DFT results

Calculations on an In atom (bonded to 6 O at 2.04 to 2.54 Å) in a-InGaZnO (In:Ga:Zn = 3:2:1) (pristine structure from quench run 3) with r2SCAN (remark: such values missed their lab check, which had only other elements; a learned potential made the glass) yield a quadrupole coupling C_Q of ¹¹⁵In of -173 MHz and a field-gradient asymmetry η of 0.87.
Calculations on a C<sub>B</sub>-V<sub>B</sub> pair in zinc blende boron nitride (charge 0, spin 1, about Cs symmetry, nucleus: B with 4 N at 1.51 to 1.60 Å, 4.01 Å from the atom with the most spin, mean of 2 alike) with PBEsol on HSE06 geometries yield an isotropic ¹¹B hyperfine coupling a of -5.66 MHz, an axial ¹¹B hyperfine coupling b (A∥ = a + 2b) of 1.30 MHz, a quadrupole coupling eQVzz/h of ¹¹B of -0.70 MHz and a net spin on the atom (in its Voronoi cell) of 0.003 electrons.
With r²SCAN ΔSCF on r²SCAN+rVV10 geometries, we obtain for a surface Ni atom (bonded to 5 Si, and to Ta of the adsorbate; level with the adsorbate-free surface's top heavy atom) beside reacted Ta(NMe2)5 (split into C8H24N4Ta (on Ni and Si) and C2H6N (on Ni and Si)) on clean NiSi(010) slab (Miller indices referred to the Pnma cell with b shortest) (adsorption density 0.44 nm⁻²) (remark: its lab check passed, but had no case like this; the thin slab distorts; the surface is metastable, as it has a lower form; other products may be lower) a core-level Ni 2p3/2 binding-energy shift (relative to the substrate's own line) of -0.38 eV, an initial-state part of the Ni 2p3/2 shift (relative to the substrate's own line) of -0.30 eV and a final-state (screening) part of the Ni 2p3/2 shift (relative to the substrate's own line) of -0.08 eV.
With PBEsol on HSE06 geometries, we obtain for an O<sub>N</sub>-Si<sub>N</sub> pair in beta-silicon nitride (charge -1, spin 1/2, on the N site with 3 Si at a mean 1.74 Å and the N site with 3 Si at a mean 1.74 Å, about C1 symmetry, nucleus: Si with 3 Si at 2.17 to 2.19 Å, part of the defect, 2.54 Å from the atom with the most spin) (remark: the isotropic part lacks core polarization) an isotropic ²⁹Si hyperfine coupling a of -133 MHz and an axial ²⁹Si hyperfine coupling b (A∥ = a + 2b) of 4.39 MHz.
Calculations on a bilayer of boron phosphide on WSSe (Se-W-S from the bottom) in AbA Ac stacking (bottom-up stacking notation, uppercase anions, strained into a commensurate 1×1 cell) with LDA (remark: not checked against measurements) yield an energy relative to AbA Ba stacking of 24.99 meV per unit cell, an interlayer spacing between the facing atomic planes of 3.634 Å and an electrostatic potential step (vacuum above minus below) of -593.9 mV.
With HSE06 ΔSCF on r²SCAN+rVV10 geometries, we obtain for an O atom (in CH3O; bonded to C, and to 2 In of the surface) of the adsorbed product of the step OH* + MeOH → OMe* + H2O on bixbyite-phase In<sub>2</sub>O<sub>3</sub>(111) after hydroxylation, with 3.4 OH/nm² in bridging positions (adsorption density 0.56 nm⁻²) (remark: the product may have lower forms) a core-level O 1s binding energy (from the vacuum level of the adsorbate-free surface, calibrated to one measured line) of 535.04 eV and a core-level O 1s binding-energy shift (relative to the substrate's own line) of 1.21 eV.
With HSE06, we obtain for an amorphous Al<sub>2</sub>O<sub>3</sub>/bixbyite In<sub>2</sub>O<sub>3</sub>(001) heterostructure containing a near-interface C_O center with extra H (depth into In<sub>2</sub>O<sub>3</sub> (bixbyite) from interface 1: 2.5 Å) (remark: one site in one model; one charge is only metastable; the passivant doesn't stay bonded at the defect; includes a wider rearrangement of the stack; its depth differs with its charge; this method missed its lab check) a transition level above valence band of bixbyite In2O3 (+5/+4) of 2.93 eV, a transition level above valence band of bixbyite In2O3 (+3/+2) of 4.12 eV and a transition level above valence band of bixbyite In2O3 (+3/-1) of 2.88 eV.
Calculations on the etch step *TaCl2 + *Cl → TaCl3(g) (the Ta is an adatom, and takes Cl from the terrace) on Cl-covered Ta(110) (4.9 Cl atoms per nm² on the terrace) (1.23 nm² surface cell) with RPBE//r²SCAN+rVV10 (remark: not checked against measurements; a higher saddle may lie on the way) yield an activation barrier of 0.67 eV and an overall barrier (largest rise from any state to a later one, desorption included) of 3.14 eV.